At the DFT-PBEsol level, a (10-11)-oriented Al4Cd surface in R-3m, rhombohedral (slab thickness = 5.0 Å) shows an E_surf of 0.82 J/m². According to MS2, a (1 0 0)-oriented Ge2PtZr surface in Pmn21, orthorhombic (slab thickness = 8.2 Å) (remark: doubtful: it includes the strain energy of another functional's geometry) has an E_surf of 1.43 J/m². At the DFT-PBEsol level, a (0 1 0)-oriented AlAs2In2Sb surface in Imm2, orthorhombic (slab thickness = 8.7 Å) shows an E_surf of 0.57 J/m². At the DFT-PBE level, a (11-20)-oriented O2PbSn surface in R3m, rhombohedral (slab thickness = 3.8 Å) shows an E_surf of -0.14 J/m². According to rSCAN, a (0 0 1)-oriented rock salt AgCl surface (slab thickness = 10.9 Å) (remark: doubtful: it includes the strain energy of another functional's geometry) has an E_surf of 0.19 J/m². According to r²SCAN+rVV10, the (001) surface of Sr in Im-3m (16.3 Å film) (remark: doubtful: it includes the strain energy of another functional's geometry) has an E_surf of 0.43 J/m². According to DFT (r2SCAN), a (0 1 0)-oriented MgO2Zn surface in Pmc21, orthorhombic (slab thickness = 5.6 Å) has an E_surf of 1.36 J/m². At the PET-MAD-S 1.6 (machine-learned potential) level, the (110) surface of PbSn4Te5 in I4/mmm (9.7 Å film) shows an E_surf of 0.26 J/m². At the BLYP level, a (0001)-oriented hexagonal O3Y2 surface in P-3m1, trigonal (slab thickness = 11.6 Å) shows an E_surf of 0.64 J/m². Experiment gives O3Y2 (cubic, Ia-3) a mean surface energy of 1.66 J/m² (surface enthalpy). According to DFT (LDA), the (11-20) surface of GaAlNP in P3m1 (5.3 Å film) (remark: doubtful: it includes the strain energy of another functional's geometry) has an E_surf of 0.89 J/m². At the DFT-PBEsol level, the (010) surface of MgLa2TiO6 in P21/c (8.4 Å film) shows an E_surf of 1.18 J/m². At the r²SCAN+rVV10 level, a (1 0 0)-oriented N2TaV surface in Imm2, orthorhombic (slab thickness = 7.1 Å) (remark: doubtful: it includes the strain energy of another functional's geometry) shows an E_surf of 3.76 J/m². According to SevenNet-l3i5 (machine-learned potential), a (1 1 0)-oriented AlNiRuTi surface in P4mm, tetragonal (slab thickness = 8.6 Å) has an E_surf of 1.58 J/m². According to PBE+D3(BJ), a (11-20)-oriented AlGaN2 surface in P3m1, trigonal (slab thickness = 6.3 Å) (remark: doubtful: it includes the strain energy of another functional's geometry) has an E_surf of 2.33 J/m². At the EAM (force field) level, a (1 1 0)-oriented Co2NiPd surface in Pmmm, orthorhombic (slab thickness = 8.3 Å) shows an E_surf of 1.71 J/m². According to DFT-PBEsol, a (11-20)-oriented B4MoNb surface in P6/mmm, hexagonal (slab thickness = 4.6 Å) has an E_surf of 2.75 J/m². According to DFT-PBEsol, the (11-20) surface of TiNbN2 in P-6m2 (4.4 Å film) has an E_surf of 2.92 J/m². At the DFT (LDA) level, a (1 1 0)-oriented CsF6GeRb surface in F-43m, cubic (slab thickness = 6.4 Å) (remark: doubtful: it includes the strain energy of another functional's geometry) shows an E_surf of 0.18 J/m². At the DFT (LDA) level, the (11-20) surface of TiCuAl in P3m1 (5.6 Å film) (remark: doubtful: it includes the strain energy of another functional's geometry) shows an E_surf of 1.84 J/m². At the DFT-PBE level, a (1 0 0)-oriented CuMgO2 surface in Pmn21, orthorhombic (slab thickness = 5.0 Å) (remark: doubtful: it includes the strain energy of another functional's geometry) shows an E_surf of 1.14 J/m². At the DFT-PBEsol level, a (0 1 0)-oriented PdSi2Ti surface in Pmc21, orthorhombic (slab thickness = 4.8 Å) shows an E_surf of 1.45 J/m². According to WC, a (0 1 0)-oriented PbSSnTe surface in Cm, monoclinic (slab thickness = 8.8 Å) (remark: doubtful: it includes the strain energy of another functional's geometry) has an E_surf of 0.31 J/m². According to PET-MAD-S 1.6 (machine-learned potential), a (11-20)-oriented PdSe surface in P63/mmc, hexagonal (slab thickness = 5.7 Å) has an E_surf of 0.49 J/m². According to DFT (r2SCAN), a (0 1 0)-oriented CoSi4Ti surface in Amm2, orthorhombic (slab thickness = 3.5 Å) has an E_surf of 1.43 J/m². At the DFT-PBEsol level, a (1 0 0)-oriented Au3CuSn4 surface in C2/m, monoclinic (slab thickness = 16.1 Å) shows an E_surf of 1.02 J/m². According to MACE-MPA-0 (machine-learned potential), a (0 0 1)-oriented Bi2GaIn surface in P-4m2, tetragonal (slab thickness = 9.6 Å) has an E_surf of 0.14 J/m². At the DFT (r2SCAN) level, the (100) surface of rutile GeO2 in P42/mnm (11.2 Å film) (remark: doubtful: it includes the strain energy of another functional's geometry) shows an E_surf of 1.24 J/m². At the SevenNet-0 (machine-learned potential) level, a (0 0 1)-oriented surface of moganite (O2Si) in C2/c, monoclinic (slab thickness = 3.4 Å) shows an E_surf of 0.87 J/m². In the lab, O2Si (amorphous) shows a mean surface energy of 0.26 J/m² (siloxane (Si-O-Si) surface). At the DFT-PBE level, a (0 1 0)-oriented Cs4FN surface in C2/m, monoclinic (slab thickness = 9.0 Å) shows an E_surf of 0.09 J/m². At the SevenNet-0 (machine-learned potential) level, the (100) surface of FeAlF5 in Immm (3.6 Å film) shows an E_surf of 0.39 J/m². At the DFT-PBE level, a (11-20)-oriented Mo3N4W surface in P-6m2, hexagonal (slab thickness = 4.3 Å) (remark: doubtful: it includes the strain energy of another functional's geometry) shows an E_surf of 2.40 J/m². At the DFT (LDA) level, a (10-10)-oriented C2NbSi surface in P63mc, hexagonal (slab thickness = 13.7 Å) shows an E_surf of 1.70 J/m².